Q: What does r2SCAN+rVV10 give for the band of the bend of OH bonded to Si (2 modes per cell) at the reacting site after the step O-H* + Si(nPr)(OMe)3 → O-Si(nPr)(OMe)2* + MeOH on a-SiO2 (4.1 OH/nm²) (cell area 1.5 nm²) (remark: such values missed their lab check in r2SCAN+rVV10; one small patch, and a learned potential made the glass; the product may have lower forms)?
A: The harmonic freq. (intensity-weighted avg.) is 1057 1/cm.

Q: What does r2SCAN+rVV10 give for a gain peak (mostly the N-C stretch of CH3 bonded to N; the lower in wavenumber of 2 such) in the infrared difference spectrum (after less before, reacting groups only, field normal to the surface, 20 cm-1 line width) of the step O-H* + Hf(NEtMe)4 → O-Hf(NEtMe)3* + HNEtMe on Si(100)-2×1 saturated with one OH and one H per dimer (OH groups aligned on one side of the row) (cell area 1.2 nm²) (remark: the product may have lower forms)?
A: The vibrational frequency in the harmonic approximation is 1144 1/cm.